Simulation summary

| Formula | System | Functional | Remark | Result |
|---|---|---|---|---|
| *Si3H8 decomposition to *SiH3SiH2 + *SiH3 over the Si-terminated (10-12) facet of NbSi2 already covered by 6.5 Br adatoms per nm² | simulation cell of 1.53 nm² in the surface plane | optB88-vdW//rev-vdW-DF2 | the same calculation in rev-vdW-DF2 missed its lab check on clean surfaces' barriers; the surface itself rearranges; the layer rearranges into a higher form than its reference, and a lower one may exist; an adsorbed state may be short-lived; only an estimate, as no saddle converged | Ea,rev (from separately adsorbed products) 2.60 eV |
| the reaction H2O* → OH* + H* on Ir(211) precovered with 14.6 F per nm² | 1.09 nm² cell | optB88-vdW//rev-vdW-DF2 | the same calculation in rev-vdW-DF2 missed its lab check on clean surfaces' barriers; the layer rearranges into a lower form than its reference; the layer rearranges into a higher form than its reference, and a lower one may exist; the layer has a lower arrangement that the search missed; the barrier may be too high, as the path starts above the reactants' lowest state | Ea,rev (from separately adsorbed products) 0.81 eV |
| the reaction SiHCl3* → SiHCl2* + Cl* on Si-terminated NiSi2(111) precovered with 15.6 Ni per nm² | 1.15 nm² cell | RPBE//rev-vdW-DF2 | a reactant or product has no intact minimum | Ea,rev (from separately adsorbed products) 0.57 eV; ETS − E(gas-phase reactant) -0.07 eV; change in transition-state energy from the clean surface, with both energies relative to the gas -1.17 eV |
| H abstraction, Mo((CH3)3CN)2(N(CH3)2)2(ads) → Mo((CH3)3CN)2(CH3NCH2)(N(CH3)2)(ads) + H(ads), on Mo(110) with 14.3 Si atoms/nm² preadsorbed | simulation cell of 1.75 nm² in the surface plane | r2SCAN+rVV10//rev-vdW-DF2 | the same calculation in rev-vdW-DF2 missed its lab check on clean surfaces' barriers; the surface itself rearranges; an adsorbed state may be short-lived | Ea,rev (from separately adsorbed products) 2.31 eV |